First-principles data

With r2SCAN ΔSCF on HSE06 geometries, we obtain for a Si atom (bonded to 3 O at 1.61 to 1.63 Å and 1 Si at 2.35 Å; 1.3 Å from the defect's centre; 4.8 Å into the amorphous SiO2 from the interface) at an O vacancy (charge 0; 4.4 Å into the amorphous SiO2 from the interface) in a stack of SiO2 on 4H-SiC(11-20) (remark: atoms' shifts narrowly missed their lab check; one small model of the interface; the frozen core made Si's shifts 12% too large in test molecules) a ΔE_B(Si 2p) relative to the same atom in the defect-free system of -0.52 eV.
Calculations on a Si atom (bonded to 2 H at 1.48 to 1.50 Å and 2 Si at 2.33 to 2.34 Å; bonded to the added H; 0.1 Å into the Si from the interface) at interstitial H (charge -1; 1.3 Å into the amorphous SiO2 from the interface) in a stack of SiO2 on Si(110) with HSE06 ΔSCF (remark: atoms' shifts narrowly missed their lab check; one small model of the interface; the frozen core made Si's shifts 12% too large in test molecules) yield a ΔBE(Si 2p) vs. the interior mean of defect-free Si of -0.47 eV.